Computed values

## Ba3Ir4In4 [I-43m], (321) surface
DFT-r2SCAN results
surface formation energy: 0.9 J/m²

## Zr6O2N(10-10) surface [#162]
DFT-r2SCAN results
surface formation energy: 1.8 J/m²